Simulation summary

Crystal & Symmetry & System & Functional & Remark & Result \\
\hline
Ag2 Ni1 Sn1 & No. 31 & -1.6% biaxial strain parallel to (010) & DFT (PBE) & - & density of states within about 0.2 eV of the Fermi energy 0.473 states/eV per atom \\
rock-salt copper(II) oxide & - & - & DFT-LDA & - & density of states within about 0.2 eV of the Fermi energy 0.678 states/eV per atom; Fermi velocity averaged over the Fermi surface 4.926 10⁵ m/s \\
cesium-I & - & - & r²SCAN+D3(BJ)+SOC & - & density of states within about 0.2 eV of the Fermi energy 1.174 states/eV per atom; Fermi velocity averaged over the Fermi surface 6.100 10⁵ m/s \\
Mo1 S4 Zr1 & No. 187 & -2.4% biaxial strain parallel to (0001) & PBE+D3(BJ) & doubtful & density of states within about 0.2 eV of the Fermi energy 0.145 states/eV per atom \\
cubic perovskite SRO & - & - & DFT (PBE) & doubtful & density of states within about 0.2 eV of the Fermi energy 0.331 states/eV per atom; spin polarisation near the Fermi level -24.56 % \\
Pb2CuO3 & Immm & - & WC & - & density of states within about 0.2 eV of the Fermi energy 0.152 states/eV per atom \\
β-tungsten monoboride & No. 63 & - & rev-vdW-DF2 & - & density of states within about 0.2 eV of the Fermi energy 0.401 states/eV per atom; Fermi velocity averaged over the Fermi surface 6.672 10⁵ m/s \\
Pt2 Rh1 & No. 164 & - & DFT (PBEsol) & - & density of states within about 0.2 eV of the Fermi energy 1.927 states/eV per atom; Fermi velocity averaged over the Fermi surface 3.519 10⁵ m/s \\
Cu1 H2 Na1 O2 & No. 115 & - & DFT (PBE) & doubtful & density of states within about 0.2 eV of the Fermi energy 0.090 states/eV per atom \\
Co1 La2 O6 Zr1 & No. 123 & with the lattice vectors of La$_2$CoTiO$_6$ & DFT (PBEsol) & - & density of states within about 0.2 eV of the Fermi energy 0.171 states/eV per atom; spin polarisation near the Fermi level -16.48 %; largest on-site spin moment 0.262 μB \\
Si4C3Ge & Cm & - & DFT (PBE) & - & density of states within about 0.2 eV of the Fermi energy 0.140 states/eV per atom \\
gamma-ZrH & P42/mmc & - & rev-vdW-DF2 & - & density of states within about 0.2 eV of the Fermi energy 0.548 states/eV per atom; Fermi velocity averaged over the Fermi surface 3.602 10⁵ m/s \\
Eu1 Mn4 P4 Sc1 & No. 10 & - & DFT (PBEsol) & - & density of states within about 0.2 eV of the Fermi energy 0.784 states/eV per atom; spin polarisation near the Fermi level 19.51 %; largest on-site spin moment 6.353 μB \\
CoTi & Pm-3m & - & DFT (PBE) & - & density of states within about 0.2 eV of the Fermi energy 0.906 states/eV per atom; Fermi velocity averaged over the Fermi surface 3.451 10⁵ m/s; spin polarisation near the Fermi level 43.30 %; largest on-site spin moment 0.963 μB \\
ZnSiSb2 & P3m1 & +3.6% uniaxial strain along [0001], other dimensions held & DFT (PBE) & - & density of states within about 0.2 eV of the Fermi energy 0.319 states/eV per atom; E$_{strained}$ − E$_{unstrained}$ 9.813 meV per atom; applied uniaxial stress (σ > 0 for tension) 2.949 GPa \\
Nb2InC MAX phase & P63/mmc & - & LAK & - & density of states within about 0.2 eV of the Fermi energy 0.443 states/eV per atom \\